Simulation summary

With TASK, we obtain for ZrNbWO6(AsO4) [P2, #3] a calculated offset of the lowest direct gap above the band gap from the TASK meta-GGA of 0.02 eV.
Calculations on ZnInF3 [P63/mmc, #194] with TASK yield a calculated offset of the lowest direct gap above the band gap from the TASK meta-GGA of 0.00 eV.